Simulation summary

YFeSi2 [P21/m] / r²SCAN / stiffness matrix element C46: -2.3 GPa
Co4 Ir1 S8 [C2/m] / r²SCAN / stiffness matrix element C11: 132 GPa / stiffness matrix element C12: 56.0 GPa / stiffness matrix element C13: 53.2 GPa / stiffness matrix element C22: 221 GPa / stiffness matrix element C23: 68.4 GPa / stiffness matrix element C33: 223 GPa
LiTlCl4 [C2/m] / r2SCAN+rVV10 / stiffness matrix element C11: 23.9 GPa / stiffness matrix element C12: 9.4 GPa / stiffness matrix element C13: 14.0 GPa / stiffness matrix element C22: 45.8 GPa / stiffness matrix element C23: 15.5 GPa / stiffness matrix element C33: 34.8 GPa
Ir2 Sb2 Sc1 V1 [Pmn21] / r²SCAN / stiffness matrix element C11: 253 GPa / stiffness matrix element C12: 106 GPa / stiffness matrix element C13: 116 GPa / stiffness matrix element C22: 246 GPa / stiffness matrix element C23: 114 GPa / stiffness matrix element C33: 241 GPa
Al1 B2 Mn5 Ta2 [P4/mbm] / r²SCAN / stiffness matrix element C11: 387 GPa / stiffness matrix element C12: 129 GPa / stiffness matrix element C13: 125 GPa / stiffness matrix element C33: 229 GPa / stiffness matrix element C44: 163 GPa / stiffness matrix element C66: 129 GPa
PdAg2Al6 [Immm] / r²SCAN / stiffness matrix element C44: 45.2 GPa / stiffness matrix element C55: 24.2 GPa / stiffness matrix element C66: 46.9 GPa
F1 O3 Se1 Y1 [P-1] / r²SCAN / stiffness matrix element C11: 145 GPa / stiffness matrix element C12: 7.7 GPa / stiffness matrix element C13: -7.1 GPa / stiffness matrix element C22: 129 GPa / stiffness matrix element C23: 19.0 GPa / stiffness matrix element C33: 141 GPa
Co2 In1 La5 [Immm] / r²SCAN (remark: elastically unstable) / stiffness matrix element C11: 58.2 GPa / stiffness matrix element C12: 25.3 GPa / stiffness matrix element C13: 36.4 GPa / stiffness matrix element C22: 78.5 GPa / stiffness matrix element C23: 41.3 GPa / stiffness matrix element C33: 39.5 GPa
C11H19ClNNbOSi [P-1] / r2SCAN+rVV10 / stiffness matrix element C11: 15.4 GPa / stiffness matrix element C12: 6.0 GPa / stiffness matrix element C13: 6.2 GPa / stiffness matrix element C22: 20.5 GPa / stiffness matrix element C23: 8.3 GPa / stiffness matrix element C33: 21.4 GPa
boron oxide-II / r²SCAN / stiffness matrix element C44: 186 GPa / stiffness matrix element C55: 137 GPa / stiffness matrix element C66: 147 GPa
Ba3 Ga1 O1 [Pnma] / r2SCAN+rVV10 / stiffness matrix element C11: 58.5 GPa / stiffness matrix element C12: 26.8 GPa / stiffness matrix element C13: 24.9 GPa / stiffness matrix element C22: 54.7 GPa / stiffness matrix element C23: 29.4 GPa / stiffness matrix element C33: 61.5 GPa
As2 In1 K2 Na1 [Ibam] / r2SCAN+rVV10 / stiffness matrix element C44: 10.3 GPa / stiffness matrix element C55: 22.5 GPa / stiffness matrix element C66: 12.8 GPa
Pt1 Ru1 V2 [C2/m] / r²SCAN / stiffness matrix element C46: -33.4 GPa
Al4 Y1 Zr1 [F-43m] / r²SCAN / stiffness matrix element C11: 229 GPa / stiffness matrix element C12: 38.5 GPa / stiffness matrix element C44: 80.5 GPa
Hf1 N4 Sc4 [I4/m] / r²SCAN / stiffness matrix element C11: 349 GPa / stiffness matrix element C12: 77.3 GPa / stiffness matrix element C13: 105 GPa / stiffness matrix element C33: 342 GPa / stiffness matrix element C44: 125 GPa / stiffness matrix element C66: 135 GPa
C12H13CdNO6S2 [P21] / r2SCAN+rVV10 / stiffness matrix element C11: 42.3 GPa / stiffness matrix element C12: 7.2 GPa / stiffness matrix element C13: 9.0 GPa / stiffness matrix element C22: 28.6 GPa / stiffness matrix element C23: 10.8 GPa / stiffness matrix element C33: 17.3 GPa